At the r2SCAN meta-GGA level, LaYBi in P4/nmm shows a mean atomic volume of 33 Å^3/atom.
At the r2SCAN meta-GGA level, MnCo3Si4(10-11) surface in R3 shows an adsorption energy E_ads of H at the r2SCAN level of -0.47 eV, an adsorption energy E_ads of S at the r2SCAN level of -1.28 eV and a r2SCAN-calculated ΔΔE_ads(H − S) of 0.82 eV.
According to r2SCAN meta-GGA, Sn7WO16 in R-3 has a calculated band gap of 0.0 eV.
At the r²SCAN+rVV10 level, LiReO3 in R3c shows a magnetic moment per atom of 0.0 μ_B/atom.
According to r²SCAN+U, Li4Mn3Ti2O10 in P-1 has a largest atomic magnetic moment of 4.09 μ_B and an energy by which FM order is favored over the best competing order of -22 meV per magnetic atom.
According to r²SCAN+rVV10, Sn5Se7 in C2/m has a rigidity modulus of 18 GPa and an elastic modulus of 47 GPa.
According to r2SCAN meta-GGA, Y2RhSi in Amm2 has a magnetic moment per atom of 0.0 μ_B/atom.
According to r²SCAN+rVV10, monoclinic silver antimony disulfide(11-1) surface in C2/c has a surface energy per unit area of 0.5 J m-2.
At the a search for hops corrected in HSE06 (with a learned potential, which alone relaxed some or all structures) level, Sr2La2O5 in Cmce (remark: here with no correction for the supercell's size) shows an Em(V_O) along the lowest-barrier path (HSE06) of 0.69 eV.
According to r²SCAN+rVV10, In31TcTe16S32 in P1 has a volumetric mass density of 4.52 g/cm³, a formation energy with respect to competing phases of 69 meV per atom and a cohesive energy of the solid of 3.43 eV per atom.
According to the study of adsorption in HSE06 (starting from r²SCAN's structures), AuPb(20-21) surface in P63/mmc has a HSE06 adsorption energy of OH of 0.39 eV, a ΔE_O* (HSE06) of 1.48 eV and a HSE06-calculated ΔE_O* − ΔE_OH* of 1.10 eV.
According to r2SCAN meta-GGA, the (150) surface of YAlC in Cmcm has an E_vac − EF of 3.5 eV.
At the r2SCAN meta-GGA level, Ca3Al2O6 (C3A) in P21 shows a volumetric mass density of 2.98 g/cm³, a formation energy with respect to competing phases of 84 meV per atom and a cohesive energy of the solid of 5.98 eV per atom. In the lab, Ca3Al2O6 (β, Pa-3) shows a density of 3.04 g/cm³.
At the r2SCAN meta-GGA level, PtZr7O16 in P1 shows a rigidity modulus of 90 GPa and an elastic modulus of 238 GPa.
At the RPBE level, ZnAl(0001) surface in R-3m shows a RPBE-calculated hydrogen adsorption energy ΔE_H* of 0.546 eV, an energy of adsorption of CO (GGA-RPBE) of 0.16 eV and a ΔE(*H) − ΔE(*CO) (GGA-RPBE) of 0.38 eV.
According to r2SCAN meta-GGA, the (110) surface of Tm3CdN in Pm-3m has an E_vac − EF of 2.6 eV.
According to the study of a defect in HSE06 (with r²SCAN's lattice and size correction), Ti incorporated on the Ta sublattice (TiTa) in BaTa6O16 in Amm2 has a donor ionisation energy EC − ED calculated with HSE06 of 2.94 eV, a HSE06 defect acceptor level above the VBM of 0.76 eV and a deepest defect transition level measured from the nearer of the VBM and CBM (HSE06) of 0.76 eV.
According to r2SCAN meta-GGA, the (110) surface of SnGe7 in P-43m has a surface energy per unit area of 1.1 J m-2.
According to HSE06 hybrid DFT, AgMgGaTe3 in Cc has a calculated smallest direct gap of 1.63 eV and a calculated E_gap with SO coupling of 1.45 eV.
According to r²SCAN+rVV10, Sr2RuN2 in I4/mmm has a volumetric mass density of 5.33 g/cm³, a formation energy with respect to competing phases of 69 meV per atom, a cohesive energy of the solid of 4.68 eV per atom and a D(EF) of 0.12 per eV per atom.
According to r²SCAN+U, TbCrTeO6 in P-31c has a formation energy from the elements of -2.4 eV per atom.
According to r2SCAN meta-GGA, monoclinic CeTaO4 in P21/c has an incompressibility of 144 GPa.
According to r2SCAN meta-GGA, CoHf24Ta24N24 in Fmm2 (no spin) has a formation energy from the elements of -1.1 eV per atom.
At the HSE06 hybrid DFT level, InI2Br in P1 shows a calculated band gap of 2.6 eV.